Computed values

| crystal | case | functional | remark | Bader charge of O (with the core hole, counting its charge) [e] | adsorbate's gain of Bader electrons with the core hole (which overstates the charge transfer) |
|---|---|---|---|---|---|
| fluorinated monoclinic HfO2(-111) surface (18.3 F/nm²) | O atom (bonded to C; one of 5 alike) of intact adsorbed dicobalt hexacarbonyl tert-butylacetylene, coverage 0.76 per nm² | r2SCAN on r2SCAN+rVV10 geometries | the surface is metastable, as it has a lower form; a bond of the surface opens; less sure, as electrons probably drifted into a level that the hole pulls down | -0.68 | 0.04 |